First-principles data

| Formula | System | Functional | Remark | Result |
|---|---|---|---|---|
| amorphous SiO2 with 4.1 Si-CH3 per nm² | reaction RuCp2 → Ru(C5H5)* + C5H5* (opening one of the surface's Si-O bonds; RuCp2 = bis(cyclopentadienyl)ruthenium), 1.45 nm² cell, gas at 10 Pa | transition-state theory on ωB97M-V//r²SCAN+rVV10 | r2SCAN+rVV10 missed its lab check on sticking probabilities; may include the release of crowding strain; one patch of a glass that a learned potential made; the product can fall back, so it assumes a further step that takes 1 s; the saddle may be that of another motion; the slab may have a lower form | log10 of net reaction events per site per second at 150 °C, disregarding competing reactions -58.0; log10 of net reaction events per site per second at 250 °C, disregarding competing reactions -49.4; log10 of net reaction events per site per second at 350 °C, disregarding competing reactions -43.5; log10 of net reaction events per site per second at 450 °C, disregarding competing reactions -39.2 |
| clean W(110) surface | isopropoxodimethylaluminium adsorbed on a full inhibitor layer of aniline (bound by aniline → C6H6N* + ½ H2; 2.7 per nm²), less one molecule per cell,, 1.48 nm² cell | transition-state theory on optB88-vdW//r²SCAN+rVV10 | not checked against measurements; with estimated vibrations | Arrhenius desorption activation energy of the intact molecule at 250 °C 1.87 eV; log10 of the molecular desorption rate constant in s⁻¹ at 150 °C -2.4; log10 of the molecular desorption rate constant in s⁻¹ at 250 °C 1.9; log10 of the molecular desorption rate constant in s⁻¹ at 350 °C 4.7 |
| a-HfO<sub>2</sub> with a surface OH coverage of 6.7 per nm² | reaction [C3H3N2]H* + HfCl4 → [C3H3N2]HfCl3* + HCl at a full inhibitor layer of imidazole (bound by imidazole + OH* → C3H3N2* + H2O; 3.3 per nm²), 1.19 nm² cell | r²SCAN+rVV10 | an unconfirmed saddle; one patch of a glass that a learned potential made | reacting H-Cl distance at the transition state 1.42 Å; reacting Hf-N distance at the transition state 2.35 Å; reacting N-H distance at the transition state 1.50 Å; reacting Hf-Cl distance at the transition state 2.69 Å |
| clean Ru(0001) surface | reaction Ru(tmm)(CO)3 → Ru(tmm)(CO)3* (between the inhibitors; Ru(tmm)(CO)3 = tricarbonyl(trimethylenemethane)ruthenium) at a full inhibitor layer of (dimethylamino)dimethyl(octyl)silane (bound by SiMe2(nOct)(NMe2) → SiC12H28N* + ½ H2; 1.9 per nm²), 1.57 nm² cell | optB88-vdW//r²SCAN+rVV10 | not checked against measurements | reaction energy with the products still adsorbed, referenced to the separated reactants -2.46 eV |
| clean Cu(111) surface | reaction SiMe2Cl2 → C2H5Cl2Si* + H* (by C-H scission; SiMe2Cl2 = dichlorodimethylsilane), 0.88 nm² cell | optB88-vdW//r²SCAN+rVV10 | not checked against measurements | E(adsorbed products) − E(separated reactants), with the surface annealed 0.21 eV |
| clean TiN (100) facet | reaction [C6H6N]* + Ru(acac)2(CO)2 → [C6H6N]Ru(acac)2(CO)* + CO (Ru(acac)2(CO)2 = bis(acetylacetonato)dicarbonylruthenium) at a full inhibitor layer of aniline (bound by aniline → C6H6N* + ½ H2; 4.5 per nm²), 1.78 nm² cell, gas at 10 Pa | transition-state theory on r²SCAN+rVV10 | not checked against measurements; from a constrained structure, not a true saddle; with estimated vibrations | log10(A / s⁻¹) for the reaction from the adsorbed state at 250 °C 9.7; lg(k/s⁻¹) for the reaction starting from the adsorbed state, 250 °C -47.0 |